Computed values

Formula; Symmetry; Method; Result
MgTa3C4; #221; isotropic Eliashberg theory in r2SCAN; r2SCAN-based critical temperature within the isotropic Migdal–Eliashberg formalism 6.0 K
PbGeO3; R-3; r2SCAN+rVV10; "m*_DOS,e 3.14 m0; electron effective mass in the lightest direction 0.73 m0; maximum directional electron effective mass 1.85 m0; CB to CB+1 separation ΔE at the CBM k-point 1.26 eV; hole density-of-states effective mass 0.95 m0; minimum eigenvalue of the hole effective-mass tensor 0.74 m0"
RbK4BH4; #119; PBEsol; magnetic moment 0.00 μB per atom
Li5OBr3; #71; r2SCAN; "ε_inf 3.20; minimum optical phonon frequency at q = 0 45 cm-1; ω_max(Γ) with LO–TO splitting 588 cm-1; mean polar phonon frequency 72 cm-1"
molybdenum(IV) selenide (MoSe2); #194; HSE06+D3; atomic volume 19.1 Å³/atom
Ni3RhH4; Pm-3m; r2SCAN; "maximum local moment m_max 0.22 Bohr magnetons; μ_0M_s 0.17 T; magnitude of the spin polarisation of the Fermi-level density of states 53 %; energy of the lowest non-ferromagnetic order relative to the ferromagnetic state 1 meV per magnetic atom"
molybdic oxide (MoO3); #176; G0W0@r2SCAN; calculated difference between the direct and fundamental G0W0 band gaps without excitonic effects 0.14 eV
LiBiTe2; #31; r2SCAN+D4; magnetic moment 0.00 μB per atom
Rb3(SeO4)F; #215; r2SCAN; atomic volume 21.2 Å³/atom
Tl7Se8; #225; r2SCAN; "crystal density 8.25 g cm⁻³; energy above the lowest-energy combination of other phases 68 meV/atom; energy of cohesion 2.60 eV/atom; D(EF) 0.32 per eV per atom"
strontium dihydroxide (Sr(OH)2); #164; optB86b-vdW; "crystal density 3.19 g cm⁻³; energy above the lowest-energy combination of other phases 15 meV/atom"
Sr2LaTaO6; #14; r2SCAN; optical dielectric constant calculated with r2SCAN 4.11